Calculations on the (112̄0) face of 3R-AgAlO₂ (film thickness 4.4 Å) with GGA-PBE yield a CBM depth below vacuum of 3.81 eV.

With HSE06@PBE, we obtain for In₂SeS (R3m) a theoretical minimum vertical band gap of 0.968 eV.

Calculations on HfGeSi (F222) with PET-OMat-S (machine-learned potential) yield a volume per atom of 17.1 Å³ per atom.

Calculations on ScAgS2 (R3m) with SevenNet-0 (machine-learned potential) yield a volume per atom of 21.1 Å³ per atom.

Calculations on substitutional P on the O site (site 3 of 3) in CrO₃ (Ama2) (16.7% P-doped, under -1.2% (001) epitaxial strain) with rVV10 yield a mean distance between the dopant and its 2 nearest neighbours of 1.648 Å and a volume change per atom of -18.24 %.

With LDA, we obtain for Rb₂In₂Br₃F₃ (R3m) a conduction-band effective mass of 0.63 m_0.

Calculations on the (10-10) surface of 1T-RhTe2 (P-3m1) (10.2 Å film) with r²SCAN yield a work function Φ of 4.89 eV.

Calculations on a neutral P-on-Ga antisite in zinc-blende GaP (F-43m) (32-atom cell) with SCAN yield a theoretical widest band gap in the vicinity of the Fermi level of 0.818 eV and a theoretical energy of the lowest unoccupied state relative to the highest occupied state of 0.296 eV. In the lab, GaP (F-43m) shows a band gap of 2.25 eV (p-type).